Computed values

* Ta3Te2 (tantalum telluride) (I4/mmm): PBEsol with the coupling to phonons, with spin-orbit coupling γ (with SOC) 9.05 mJ/(mol K²)
* Ta2WRu intermetallic (Fm-3m): PBEsol with the coupling to phonons, with spin-orbit coupling γ (with SOC) 2.48 mJ/(mol K²)
* Nb2Te2Se (P21/m): PBEsol with the coupling to phonons, with spin-orbit coupling γ (with SOC) 9.43 mJ/(mol K²)